Cu3Al (space group Pmmn), Al on Cu's site, site of multiplicity 2 and symmetry mm2, with the a axis shorter than b; PBEsol + dilute-defect thermodynamics (remark: not checked against measurements); effective (Arrhenius) formation energy at 300 °C (stoichiometric crystal): 0.41 eV; effective (Arrhenius) formation energy at 300 °C (0.2 at.% excess Al): 0.03 eV; effective (Arrhenius) formation energy at 300 °C (0.2 at.% excess Cu): 0.79 eV
wurtzite gallium mononitride (space group P6<sub>3</sub>mc, hexagonal), N vacancy, most favourable atomic arrangement for each defect charge; r2SCAN meta-GGA (remark: not checked against measurements); lowest principal value of the elastic dipole (positive if it expands the crystal) (charge +1, Fermi level at the valence band top): -2.5 eV; middle principal value of the elastic dipole (positive if it expands the crystal) (charge +1, Fermi level at the valence band top): -0.2 eV; highest principal value of the elastic dipole (positive if it expands the crystal) (charge +1, Fermi level at the valence band top): -0.2 eV
monoclinic HfO<sub>2</sub>(001) slab contacted on both sides by TiN(111), Hf atom (bonded to 3 O at 1.99 to 2.12 Å and 2 Ti at 2.87 to 3.12 Å; 2.5 Å into the monoclinic HfO2(001) from the electrode's outer plane) in a stack; r2SCAN meta-GGA (remark: one small model of the interface); Bader charge of Hf (ground state): 1.43 e; gain of electrons on the atom with a core hole (in the bands within about 1 eV of the Fermi level): 0.28
the gas-phase reaction [AlCl2(OEt)]2 → 2 AlCl2(OEt); r2SCAN-D4//PBE0-D3(BJ) (remark: not checked against measurements); dissociation enthalpy at 298 K: 297.5 kJ/mol
phosphosilicate glass with one P to eight Si (modelled as Si32P4O74), one H2 molecule, at one cell's bottleneck, in a ring of 9 Si, 2 P and 11 O atoms, centred 1.42 Å from the nearest atom of the undisturbed glass, closest contact H to O 1.98 Å; rev-vdW-DF2 on r2SCAN+rVV10 geometries (remark: not checked against measurements; the glass is a bond-switching model); barrier to permeation (highest point of the easiest path through the glass, relative to the free gas): 0.50 eV; barrier to diffusion (highest point of the easiest path through the glass, relative to the lowest site): 0.62 eV
reaction Ti(CH3CH(CH3)O)(CH3C(CH3)O)* → Ti(CH3CH(CH3)O)* + CH3C(CH3)O* on Al-terminated Al3Ti(110); harmonic transition-state theory on optB88-vdW//rev-vdW-DF2 (remark: the same calculation in rev-vdW-DF2 missed its lab check on barriers; the saddle has no imaginary mode on a rigid slab); log10 of the backward rate constant in s⁻¹ (300 °C, per site at unit coverages): 9.8
SnO + F⁺ + 2e⁻ channel in the electron ionization of gas-phase SnOF; B2GP-PLYP-D3(BJ)//ωB97X-D3(BJ) (remark: not checked against measurements); thermochemical threshold energy at 0 K: 20.12 eV
amorphous AlF<sub>3</sub> (a-AlF<sub>3</sub>), reaction Al(CH3)* + 2 F* → Al vacancy + AlF2(CH3)(g) at a top Al atom (originally bonded to 5 F), periodic surface cell, 1.39 nm² in area; RPBE//r2SCAN+rVV10 (remark: not checked against measurements; one site of one small amorphous model); desorption energy of the etch product: 2.25 eV
orthorhombic (Pca2_1) Hf<sub>0.5</sub>Zr<sub>0.5</sub>O<sub>2</sub>(001) ferroelectric capacitor with W(110) electrodes at zero bias, 8 cation planes thick, ordered alloy, bcc W strained to fit the film, abrupt single-domain model, polarization counted from cubic fluorite, with W in place of all the outermost cations and 1 O added for each outermost cation at its top interface, polarized away from the top interface; PBEsol on r2SCAN+rVV10 geometries (remark: not checked against measurements; the film became distorted at an interface); out-of-plane electric field in the film (negative if it opposes the polarization): -1.4 MV/cm
octafluorocyclobutane adsorbed on bare CoSi2(111), ending in a Si-Co-Si trilayer, adsorbed as the whole molecule, 0.91 per square nanometre; r2SCAN+rVV10; net Bader charge on the adsorbate: -0.06 e; work function change on adsorption: -0.09 eV
gas-phase DI process e⁻ + W(CO)<sub>5</sub>(N<sub>2</sub>) → 2e⁻ + W(CO)<sub>4</sub>(N<sub>2</sub>)⁺ + CO; B2GP-PLYP-D3(BJ)//ωB97X-D3(BJ) (remark: not checked against measurements); thermochemical threshold energy at 0 K: 10.22 eV
Be/Ti co-substituted wurtzite GaN with cation-site fractions of 12.5% Be and 12.5% Ti, fully relaxed, single Ga<sub>36</sub>Be<sub>6</sub>Ti<sub>6</sub>N<sub>48</sub> SQS, single domain; r2SCAN meta-GGA (remark: not checked against measurements); piezoelectric constant e33: 0.95 C/m²; piezoelectric constant e31: -0.34 C/m²; piezoelectric constant e15: -0.16 C/m²; piezoelectric constant e31,f of a clamped film: -0.65 C/m²
wurtzite zinc monoxide, Zn vacancy adjacent to a F dopant on an O site, charge -1, atom: O with 3 Zn at 1.88 to 1.89 Å, 2.1 Å from the defect; r2SCAN meta-GGA; Bader charge of O (ground state): -1.24 e; change in the Bader charge of O (from the perfect crystal): 0.03 e
Ir (space group Fm-3m), in uniaxial strain normal to (100), lateral lattice held; RPBE; true tensile stress (at 1.2% tensile strain): 6.45 GPa; true tensile stress (at 3% tensile strain): 15.2 GPa; true tensile stress (at 6% tensile strain): 27.4 GPa; true tensile stress (at 9% tensile strain): 36.8 GPa
additional potassium atom in the amorphous Ta<sub>2</sub>O<sub>5</sub> matrix, charge: +1, configurational average over supercells; DD-PBE0 on r2SCAN geometries (remark: not checked against measurements; a learned potential made the glass; a lower path may be missing); barrier to migrate 10 Å from its lowest site: 2.79 eV
Al2O3 on Ge(001), Al atom (bonded to 5 O at 1.80 to 1.90 Å; 3.2 Å into the amorphous Al2O3 from the interface) in a stack; HSE06 ΔSCF (remark: atoms' shifts narrowly missed their lab check; one small model of the interface; the frozen core made Al's shifts 12% off in test molecules); core-level Al 2p binding-energy shift (relative to the mean line inside the amorphous Al2O3): -0.19 eV
a vacancy of N at the 180° domain wall on (21-30) in wurtzite AlN, an IDB* with a kink every 2½ cells, whose step moves those kinks, charge +1, one defect per 82 Å² of wall; LDA on r2SCAN+rVV10 geometries (remark: not checked against measurements; uncorrected for its images' field, which can attract the wall); binding energy to the wall (positive if they attract): 0.215 eV; size of its energy difference between the two domains: 0.000 eV
tetragonal HfO<sub>2</sub> in P42/nmc with non-compensating O vacancies at 1.56% of the O sites, in-plane lattice fixed to that of the (001)-oriented polar phase under -2% biaxial strain, own lowest-energy orientation, Hf<sub>32</sub>O<sub>63</sub> supercell; HSE06 on r2SCAN+rVV10 geometries (remark: not checked against measurements); computed band gap (counting any defect levels): 2.63 eV
HfO<sub>2</sub> (polar orthorhombic Pca2₁) doped with Mg on 3.12% of the cation sublattice and charge-balanced by vacancies on 1.56% of O sites, (001) film, in-plane biaxial strain +3%, a single quasi-random Hf<sub>31</sub>MgO<sub>63</sub> configuration; HSE06 on r2SCAN+rVV10 geometries (remark: not checked against measurements); computed band gap (counting any defect levels): 5.38 eV
amorphous InGaZnO_x (In/Ga/Zn molar ratio 2/1/2), Zn atom (bonded to 4 O; 3.92 Å from the defect) at an O vacancy holding two H (charge +2; as one H on metal and a hydroxyl; the missing O was bonded to 2 In and 2 Zn; nearest metals In at 2.2 Å, In at 2.6 Å, Zn at 2.7 Å, Zn at 3.0 Å and In at 3.8 Å); LAK on r2SCAN geometries (remark: such values missed their lab check; a learned potential made the glass; the structure isn't a minimum in HSE06); quadrupole coupling C_Q of ⁶⁷Zn: 21.4 MHz
gas-phase reaction GaH2(SiMe3) → GaH2 + SiMe3; a collision-limit estimate on PBE0-D3(BJ) (remark: not checked against measurements); log10 of an upper bound on the high-pressure rate constant in s⁻¹ (200 °C): -13.0; log10 of an upper bound on the high-pressure rate constant in s⁻¹ (300 °C): -7.7; log10 of an upper bound on the high-pressure rate constant in s⁻¹ (400 °C): -4.0
surface decomposition of AlH<sub>2</sub>F* to AlH<sub>2</sub>* + F* on the Al termination of RuAl(100); RPBE//rev-vdW-DF2; activation barrier from the adsorbed reactant: 0.72 eV; energy of the transition state relative to the gas-phase reactant: -1.18 eV
clean Mo(110), reaction C4H10O3P* + H2O → BuPO3H2 + OH* at a full inhibitor layer of butylphosphonic acid (bound by BuPO3H2 → PC4H10O3* + ½ H2; 5.9 per nm²), 1.54 nm² of surface per supercell; rev-vdW-DF2//r2SCAN+rVV10 (remark: r2SCAN+rVV10 missed its lab check on layers' densities and losses; a higher saddle may lie on the way; includes a rearrangement of the surface; other bonds change too); activation barrier (from the adsorbed state): 0.77 eV
am-InGaZnO<sub>4</sub>, O atom (bonded to 1 In, 1 Ga and 1 Zn; 2.92 Å from the defect) at interstitial H (charge -1; as a hydroxyl; nearest metals Zn at 2.3 Å, Ga at 2.3 Å, Ga at 2.5 Å, Ga at 2.6 Å and Zn at 2.9 Å); LAK on r2SCAN geometries (remark: such values missed their lab check; a learned potential made the glass; it may ionize in a larger cell; metals trap two of the electrons, and in HSE06 such forms are almost never as stable as charge +1); quadrupole coupling C_Q of ¹⁷O: 4.14 MHz